Task: estimate the r2SCAN+rVV10 result for the reaction O-H* + CoCp(CO)2 → O-Co(CO)2* + CpH (CoCp(CO)2 = dicarbonyl(cyclopentadienyl)cobalt) at a full inhibitor layer of bis(dimethylamino)dimethylsilane (bound by SiMe2(NMe2)2 + H* → SiC4H12N* + C2H7N; 2.1 per nm²), less one molecule per cell, on OH-terminated amorphous SiO₂ (4.1 OH nm⁻²) (1.45 nm² cell) (remark: one patch of a glass that a learned potential made; the reference layer relaxed to a lower form; the slab has a lower form).
Answer: Bader atomic charge of the O atom taking part in the reaction, at the transition state -1.47 e, Bader atomic charge of the H atom taking part in the reaction, at the transition state 0.43 e, Bader atomic charge of the Co atom taking part in the reaction, at the transition state 0.81 e and Bader atomic charge of the C atom taking part in the reaction, at the transition state -0.16 e